According to r2SCAN molecular dynamics, the N primary knock-on atom (PKA) in GaN (P63mc, no. 186) (wurtzite structure, bonded to 4 Ga, 192-atom cell at 0 K, kicked along [-0.79 -0.21 1 -0.34], 40° from pointing at a bonded neighbour, on a line that passes 1.2 Å from the Ga atom 1.5 Å ahead) has a farthest excursion of the struck atom (after a recoil of 11.9 eV) of 1.80 Å, a farthest excursion of the struck atom (after a recoil of 14.3 eV) of 2.28 Å, a farthest excursion of the struck atom (after a recoil of 17.2 eV) of 3.48 Å, a farthest excursion of the struck atom (after a recoil of 20.6 eV) of 3.62 Å, a farthest excursion of the struck atom (after a recoil of 24.8 eV) of 3.77 Å and a farthest excursion of the struck atom (after a recoil of 29.7 eV) of 4.29 Å. According to r2SCAN molecular dynamics, a recoiling Ga atom in GaSb (F-43m) (bonded to 4 Sb, 144-atom cell at 0 K, kicked along [-1 1 0.2], 43° from pointing at a bonded neighbour, on a line that passes 0.6 Å from the Ga atom 4.3 Å ahead) has a farthest excursion of the struck atom (after a recoil of 6.91 eV) of 3.62 Å, a farthest excursion of the struck atom (after a recoil of 7.57 eV) of 5.53 Å and a farthest excursion of the struck atom (after a recoil of 8.29 eV) of 5.50 Å. According to r2SCAN molecular dynamics, the Si primary knock-on atom (PKA) in GeSi (F-43m, no. 216) (bonded to 4 Ge, 144-atom cell at 0 K, kicked along [-1 0.15 0.55], 46° from pointing at a bonded neighbour, on a line that passes 1.1 Å from the Ge atom 4.5 Å ahead) has a farthest excursion of the struck atom (after a recoil of 6.91 eV) of 2.20 Å, a farthest excursion of the struck atom (after a recoil of 8.29 eV) of 2.56 Å, a farthest excursion of the struck atom (after a recoil of 9.95 eV) of 2.92 Å, a farthest excursion of the struck atom (after a recoil of 11.9 eV) of 3.20 Å, a farthest excursion of the struck atom (after a recoil of 14.3 eV) of 3.38 Å and a farthest excursion of the struck atom (after a recoil of 17.2 eV) of 3.48 Å. At the r2SCAN molecular dynamics level, the Al primary knock-on atom (PKA) in AlN (P63mc, no. 186) (wurtzite structure, bonded to 4 N, 192-atom cell at 0 K, kicked about 3° off [0001], 3° from pointing at a bonded neighbour, on a line that passes 0.1 Å from the N atom 1.9 Å ahead) shows a farthest excursion of the struck atom (after a recoil of 35.7 eV) of 1.23 Å, a farthest excursion of the struck atom (after a recoil of 42.8 eV) of 1.32 Å, a farthest excursion of the struck atom (after a recoil of 51.4 eV) of 1.43 Å, a farthest excursion of the struck atom (after a recoil of 61.6 eV) of 1.55 Å, a farthest excursion of the struck atom (after a recoil of 74 eV) of 1.70 Å and a farthest excursion of the struck atom (after a recoil of 88.7 eV) of 1.91 Å. At the r2SCAN molecular dynamics level, the P primary knock-on atom (PKA) in GaP (F-43m, no. 216) (bonded to 4 Ga, 144-atom cell at 0 K, kicked along [0.17 -1 0.01], 48° from pointing at a bonded neighbour, on a line that passes 1.6 Å from the Ga atom 4.2 Å ahead) shows a farthest excursion of the struck atom (after a recoil of 6.91 eV) of 1.38 Å, a farthest excursion of the struck atom (after a recoil of 9.95 eV) of 2.21 Å, a farthest excursion of the struck atom (after a recoil of 11.9 eV) of 2.70 Å, a farthest excursion of the struck atom (after a recoil of 14.3 eV) of 3.41 Å, a farthest excursion of the struck atom (after a recoil of 15.7 eV) of 3.90 Å and a farthest excursion of the struck atom (after a recoil of 17.2 eV) of 6.53 Å. According to r2SCAN molecular dynamics, a recoiling Hf atom in HfO2 (monoclinic baddeleyite structure, axes a < b < c, β = 99°, bonded to 7 O, 192-atom cell at 0 K, kicked about 3° off [010], 38° from pointing at a bonded neighbour, on a line that passes 1.3 Å from the O atom 1.6 Å ahead) has a farthest excursion of the struck atom (after a recoil of 35.7 eV) of 3.48 Å, a farthest excursion of the struck atom (after a recoil of 39.1 eV) of 3.60 Å and a farthest excursion of the struck atom (after a recoil of 42.8 eV) of 3.71 Å. According to r2SCAN molecular dynamics, the Ga primary knock-on atom (PKA) in As2GaIn (CuAu-ordered zinc blende structure, bonded to 4 As, 144-atom cell at 0 K, kicked along [0.32 -1 -0.62], 23° from pointing at a bonded neighbour, on a line that passes 1.0 Å from the As atom 2.3 Å ahead) has a farthest excursion of the struck atom (after a recoil of 20.6 eV) of 3.54 Å, a farthest excursion of the struck atom (after a recoil of 22.6 eV) of 3.84 Å and a farthest excursion of the struck atom (after a recoil of 24.8 eV) of 4.17 Å.